Simulation summary

Within GGA-PBEsol, a Fe dopant on a Co site (Fe_Co) in LaCoN3 (#12) (with 25% iron) is found to have a M_tot per cell of 1 μB and a largest atomic spin magnetic moment of 0.774 μB.

Within HSE12s, the (010) facet of La3Pt2Ge4 (#12) (d_slab = 4.3 Å) (remark: doubtful: it includes the strain energy of another functional's geometry) is found to have an E_surf of 1.23 J/m^2.

Within PET-OMat-S (machine-learned potential), a La dopant on an Y site (La_Y) in YScCu2O2Se2 (#99) (1 out of 4) is found to have a ΔE_sub of 0.04 eV.

The (001) surface of USb (Fm-3m) (9.1 Å film) was studied in TM, where its magnetic moment per atom equals 1.33 μ_B/atom.

Within HSE, a S dopant on a C site (S_C) in α-Ti3C2Si (1 out of 16) is found to have a ΔE_sub of 0.63 eV.

Ca2MgInO (#123) was studied in GGA-PBEsol, where its E_f equals -1.34 eV/atom.

Within HSE, the (100) surface of Pd2CuIn (I4/mmm) (10.1 Å film) (remark: doubtful) is found to have a density of states within about 0.2 eV of the Fermi energy of 0.293 states/eV per atom.

Within r²SCAN+rVV10, Sn4Ge4Se5Te3 (#6) is found to have an electron band mass of 0.23 m₀.

The (11-20) facet of Nb3VGa2C2 (#156) (d_slab = 7.7 Å) was studied in HSE (remark: doubtful: it includes the strain energy of another functional's geometry), where its E_surf equals 2.66 J/m^2.

Within PET-OMat-S (machine-learned potential), Pd2Cu7AlSn2 (#44) is found to have a polycrystalline shear wave velocity of 1.835 km s⁻¹ and a Debye temperature from elastic constants of 254.2 K.

An As dopant on a S site (As_S) (site 1 of 2) in Pb5S2SeTe2 (#5) (1 out of 6) was studied in GGA-PBEsol, where its calculated gap between the highest occupied and lowest unoccupied levels equals 0.000 eV and its calculated maximum gap around the Fermi energy equals 0.349 eV.

Within HSE, the (100) facet of BaZnIn3 (#107) (d_slab = 7.1 Å) is found to have a calculated bandgap energy of 0.00 eV.

The (11-20) surface of KLiTlSb (R3m) (4.7 Å film) was studied in HSE12, where its ionization energy equals 4.03 eV.

Within HSEsol, Ti3V2C5 (#12) is found to have a density of states within about 0.4 eV of the Fermi energy of 0.243 states/eV per atom.

Ti5Co6Cu (#12) was studied in HSE, where its density of states within about 0.4 eV of the Fermi energy equals 0.425 states/eV per atom.

Within GGA-PBEsol, Be2Mg4Te3Se2S (#8) is found to have an E_f of -0.81 eV/atom.